Within transition-state theory on rev-vdW-DF2//r2SCAN+rVV10, bis(ethylcyclopentadienyl)ruthenium adsorbed on a full inhibitor layer of 1,3-diisopropylimidazol-2-ylidene (bound by IiPr → C9H15N2* + ½ H2; 1.9 per nm²) on clean ruthenium (0001) surface (in-plane cell area 1.57 nm², pressure of the gas 10 Pa) (remark: not checked against measurements; with estimated vibrations) is found to have a log10 of the equilibrium fractional coverage by the intact molecule at 250 °C, ignoring reactions of -9.6.
Within transition-state theory on optB88-vdW//r2SCAN+rVV10, (benzene)(1,3-cyclohexadiene)ruthenium adsorbed on a full inhibitor layer of aniline (bound by aniline → C6H6N* + ½ H2; 5.4 per nm²) on clean copper (111) surface (in-plane cell area 1.48 nm², pressure of the gas 10 Pa) (remark: not checked against measurements; with estimated vibrations) is found to have a log10 of the equilibrium fractional coverage by the intact molecule at 250 °C, ignoring reactions of -8.9.
MoCl5 adsorbed on a full inhibitor layer of acetone (bound by acetone → C3H5O* + ½ H2; 3.4 per nm²), less one molecule per cell, on TiN (100), bare (in-plane cell area 1.78 nm², pressure of the gas 10 Pa) was studied in transition-state theory on optB88-vdW//r2SCAN+rVV10 (remark: not checked against measurements; with estimated vibrations), where its log10 of the equilibrium fractional coverage by the intact molecule at 400 °C, ignoring reactions equals 0.0.
(tert-butylimido)tris(dimethylamido)tantalum adsorbed on a full inhibitor layer of (dimethylamino)trimethylsilane (bound by SiMe3(NMe2) + H* → SiC3H9* + C2H7N; 2.8 per nm²), less one molecule per cell, on amorphous SiO2 with 4.1 OH per 100 Å² of surface (in-plane cell area 1.45 nm², pressure of the gas 10 Pa) was studied in transition-state theory on optB88-vdW//r2SCAN+rVV10 (remark: not checked against measurements; one patch of a glass that a learned potential made; the slab has a lower form; with estimated vibrations), where its log10 of the equilibrium fractional coverage by the intact molecule at 250 °C, ignoring reactions equals -6.5.
HfCl4 adsorbed on a full inhibitor layer of 3-hexyne (bound by hexyne → C6H9* + ½ H2; 3.2 per nm²) on clean distorted cubic-phase TaN(100) (in-plane cell area 1.54 nm², pressure of the gas 10 Pa) was studied in transition-state theory on r2SCAN+rVV10 (remark: not checked against measurements; the ideal slab's distortion is peculiar to this cell; with estimated vibrations), where its log10 of the equilibrium fractional coverage by the intact molecule at 250 °C, ignoring reactions equals -8.6.
Bis(ethylbenzene)molybdenum adsorbed on a full inhibitor layer of aniline (bound by aniline → C6H6N* + ½ H2; 2.7 per nm²), less one molecule per cell, on clean tungsten (110) surface (in-plane cell area 1.48 nm², pressure of the gas 10 Pa) was studied in transition-state theory on optB88-vdW//r2SCAN+rVV10 (remark: not checked against measurements; a structure isn't fully relaxed; crowded by its periodic images; with estimated vibrations), where its log10 of the equilibrium fractional coverage by the intact molecule at 250 °C, ignoring reactions equals -3.9.
Tetrakis(dimethylamido)hafnium adsorbed on a full inhibitor layer of p-toluidine (bound by toluidine + OH* → C7H8N* + H2O; 4.2 per nm²), less one molecule per cell, on amorphous HfO2 with 6.7 OH per 100 Å² of surface (in-plane cell area 1.19 nm², pressure of the gas 10 Pa) was studied in transition-state theory on HSE06-D3(BJ)//r2SCAN+rVV10 (remark: not checked against measurements; one patch of a glass that a learned potential made; with estimated vibrations), where its log10 of the equilibrium fractional coverage by the intact molecule at 250 °C, ignoring reactions equals -7.3.
Bis(ethylcyclopentadienyl)ruthenium adsorbed on a full inhibitor layer of phenol (bound by phenol → C6H5O* + H*; 1.7 per nm²) on amorphous Si3N4 film surface with NH2 and NH site densities of 4.3 and 4.3 nm⁻², respectively (in-plane cell area 1.16 nm², pressure of the gas 10 Pa) was studied in transition-state theory on optB88-vdW//r2SCAN+rVV10 (remark: not checked against measurements; one patch of a glass that a learned potential made; the slab has a lower form; with estimated vibrations), where its log10 of the equilibrium fractional coverage by the intact molecule at 250 °C, ignoring reactions equals -2.5.
Within transition-state theory on optB88-vdW//r2SCAN+rVV10, H2 adsorbed on a-TiO2 (4.1 OH nm⁻²) bearing O-Ru(dmpd)* from O-H* + Ru(dmpd)2 → O-Ru(dmpd)* + Hdmpd (in-plane cell area 1.46 nm², pressure of the gas 10 Pa) (remark: not checked against measurements; one patch of a glass that a learned potential made; the precursor's own reaction is doubtful) is found to have a log10 of the equilibrium fractional coverage by the intact molecule at 250 °C, ignoring reactions of -7.5.
Within transition-state theory on optB88-vdW//r2SCAN+rVV10, diethylzinc adsorbed on a full inhibitor layer of butanethiol (bound by BuSH → C4H9S* + ½ H2; 5.9 per nm²), less one molecule per cell, on clean molybdenum (110) surface (in-plane cell area 1.54 nm², pressure of the gas 10 Pa) (remark: not checked against measurements; with estimated vibrations) is found to have a log10 of the equilibrium fractional coverage by the intact molecule at 250 °C, ignoring reactions of -8.5.
Within transition-state theory on optB88-vdW//r2SCAN+rVV10, tricarbonyl(trimethylenemethane)ruthenium adsorbed on silicon (100) surface, 2×1 dimer reconstruction, with one chlorine atom on each dimer atom (in-plane cell area 1.18 nm², pressure of the gas 10 Pa) (remark: not checked against measurements) is found to have a log10 of the equilibrium fractional coverage by the intact molecule at 250 °C, ignoring reactions of -9.1.
HfCl4 adsorbed on a full inhibitor layer of 3-hexyne (bound by hexyne + H* → C6H11*; 2.8 per nm²), less one molecule per cell, on wurtzite CoO(0001) with 5.7 bridging OH per nm² (a model of native cobalt oxide) (in-plane cell area 1.40 nm², pressure of the gas 10 Pa) was studied in transition-state theory on rev-vdW-DF2//r2SCAN+rVV10 (remark: not checked against measurements; this method nearly closes the oxide's gap; with estimated vibrations), where its log10 of the equilibrium fractional coverage by the intact molecule at 250 °C, ignoring reactions equals 0.0.
Bis(ethylbenzene)molybdenum adsorbed on clean amorphous Al2O3 (in-plane cell area 1.11 nm², pressure of the gas 10 Pa) was studied in transition-state theory on optB88-vdW//r2SCAN+rVV10 (remark: not checked against measurements; crowded by its periodic images; includes a rearrangement of the surface; one patch of a glass that a learned potential made), where its log10 of the equilibrium fractional coverage by the intact molecule at 250 °C, ignoring reactions equals 0.0.
Within transition-state theory on HSE06-D3(BJ)//r2SCAN+rVV10, H2 adsorbed on AlN(0001), with NH2 on three in four of the top Al atoms and NH3 on the rest, carrying the product of Mo(MeCp)(CO)2(NO) → Mo(MeCp)(CO)(NO)* + CO (in-plane cell area 1.00 nm², pressure of the gas 10 Pa) (remark: not checked against measurements; the polar slab has an unscreened field) is found to have a log10 of the equilibrium fractional coverage by the intact molecule at 250 °C, ignoring reactions of -6.8.
Bis(ethylcyclopentadienyl)ruthenium adsorbed on a full inhibitor layer of ethanol (bound by EtOH + OH* → C2H5O* + H2O; 3.4 per nm²) on OH-terminated a-MoO3 (4.1 OH/nm²) as a model for molybdenum native oxide (in-plane cell area 1.46 nm², pressure of the gas 10 Pa) was studied in transition-state theory on HSE06-D3(BJ)//r2SCAN+rVV10 (remark: not checked against measurements; its electronic state is in doubt; one patch of a glass that a learned potential made; with estimated vibrations), where its log10 of the equilibrium fractional coverage by the intact molecule at 250 °C, ignoring reactions equals -5.9.
SiCl4 adsorbed on germanium (100) surface, 2×1 dimer reconstruction, with one hydrogen atom on each dimer atom (in-plane cell area 1.28 nm², pressure of the gas 10 Pa) was studied in transition-state theory on ωB97M-V//r2SCAN+rVV10 (remark: not checked against measurements), where its log10 of the equilibrium fractional coverage by the intact molecule at 250 °C, ignoring reactions equals -8.2.